Calculated properties

According to our DFT code (r²SCAN), 4H-SiC, doped with 10^19.85 cm⁻³ Al, grown at 1600 °C with anion share 0.7 has a log10 of the hole concentration in cm⁻³ of 19.18, an acceptor ionization energy EA of 0.160 eV, a log₁₀ of the solute saturation concentration in cm⁻³ of 20.01 and a supersaturation expressed as a chemical potential difference of -0.119 eV.
At the r²SCAN-D4 level, the SiH3F system shows an E_latt of 30.3 kJ mol⁻¹, a molar volume of 37.3 cm³/mol and a ρ of 1.34 g/cm³.
According to r²SCAN, BeSi2O5 [Ccc2] has a ΔHf of -2.99 eV/atom.
According to HSE, CsCuTeS3 [P2_13] has a calculated min. direct gap of 2.79 eV.
At the r²SCAN+rVV10 level, Ag3TeI [R3] shows a net magnetization of 0.00 μ_B/atom.
According to Quantum ESPRESSO (PBE, equivalent core), the HO–Si–Si–F surface dimer has a Si 2p chemical shift for the right-hand atom of 0.98 eV.
At the DFT code (r²SCAN) level, a 4H-SiC crystal grown at 2100 °C (anion share 1) with Al incorporated at 10^18.9 cm⁻³ shows a log10 of the hole concentration in cm⁻³ of 18.16, an acceptor ionization energy EA of 0.160 eV and a supersaturation expressed as a chemical potential difference of -1.42 eV.
According to r²SCAN, Mg3Rh8In4Sn3 [P4/mmm] (NSP calculation) has a ΔHf of -0.58 eV/atom.
According to r²SCAN+rVV10, ThZnPN [R-3m] has a volume per atom of 18.0 Å³ per atom.
At the r²SCAN level, TcNi3Ge4 [Pm] shows a ΔHf of -0.21 eV/atom.
At the r²SCAN+rVV10, against HSE06's band edges level, hydrogen in an interstitial position (H(i)) in suredaite (PbSnS3) shows a depth ΔE of the deepest defect level from the closer of Ec and Ev of 0.15 eV, an EC − ED of 0.15 eV and a Hi acceptor level above the VBM of 1.60 eV.
According to r²SCAN, the (211) surface of Pt3Si [I4/mcm] has a work function of 5.33 eV.
According to r²SCAN, NaPa4 [P4/nmm] has a ΔHf of 0.24 eV/atom.
At the HSE level, ordered Ba0.5Ca0.5H2 [Pmc2_1] shows a calculated energy band gap of 3.82 eV.
According to r²SCAN+rVV10, Ta2SbSe2 [R3m] has a ρ of 9.93 g/cm³, an E_hull (compound itself excluded from the hull) of 107 meV per atom, a crystal binding energy relative to isolated atoms of 5.53 eV/atom and a DOS at EF of 0.51 per eV per atom.
At the HSE level, Tl(BF4)F2 [Pnma] shows a calculated min. direct gap of 4.87 eV.
At the r²SCAN+rVV10 level, wurtzite ZnSe shows a calculated energy band gap of 1.93 eV. Experiment gives it a band gap of 2.83 eV (wurtzite).
At the DFT code (r²SCAN) level, TiN/1.9 nm HfO2/0.7 nm SiO2 (O plane: 3 N, contact plane: 1 Al + 3 Ga) shows a Vth of 0.322 V, a number of channel carriers per unit area of 5.55 10¹²/cm² and a Φm,eff of 4.53 eV.
At the DFT code (PBEsol with a tuned U) level, a hole polaron in MgO strained by +0.5% and 0% shows a polaron binding energy of 0.295 eV, an activation barrier for site-to-site hopping of 0.389 eV and an optical detrapping energy of 1.89 eV.
At the r²SCAN level, KTh2PaAs4 [R-3m] shows a ρ of 7.35 g/cm³, a crystal binding energy relative to isolated atoms of 5.09 eV/atom and a DOS at EF of 0.337 per eV per atom.
According to HSE, BaCeAs2 [R-3m] has a calculated energy band gap of 0.94 eV.
At the r²SCAN level, K6Gd4O9 [P2/m] shows a ΔHf of -2.60 eV/atom.
At the GW (G₀W₀@r²SCAN) level, Sr2SeCl2 [P-3m1] shows a calculated energy band gap of 5.72 eV.
According to r²SCAN+rVV10, the (131) beta-ZrSi surface has a surface energy per unit area of 2.20 J m⁻².